Crystal; Symmetry; System; Functional; Remark; Result
PdNiSb4; No. 14; -; MACE-MPA-0 (machine-learned potential); -; bulk modulus B 83 GPa
melilite-type Ba2CuGe2O7; -; -; DFT-PBEsol; -; formation energy from the elements -2.07 eV/atom
RuPt2NiAl4; No. 139; Au dopant on a Ni site, 1 in 4; DFT-r2SCAN; -; substitutional energy 0.86 eV
BaAu3TlIn2; No. 6; -; DFT-PBEsol; doubtful: the differences between the cells may be largely numerical noise or rounding; "Hill shear modulus 21.88 GPa; Hill-averaged Young's modulus 59.18 GPa"
Co2Pt2NiAl; No. 99; -; EAM (force field); doubtful: it relaxed to a cell whose proportions differ from the given one's by over 8%; "C44 72.90 GPa; VRH Poisson's ratio 0.343; v_L (polycrystal) 4.201 km s⁻¹; transverse sound velocity v_t of the polycrystalline aggregate 2.054 km s⁻¹; θ_D from elastic constants 291.3 K"
Zr2TaSe6; No. 148; 2D slab, 1 layer; vdW-DF2; -; formation energy from the elements -1.07 eV/atom
Cs2SnHgBr6; Fm-3m; In substituting for Sn, 1 in 4; SCAN+rVV10; doubtful: it includes the strain energy of another functional's geometry; substitutional energy -0.78 eV
La2CoAg; No. 11; -; DFT-r2SCAN; -; formation energy from the elements -0.10 eV/atom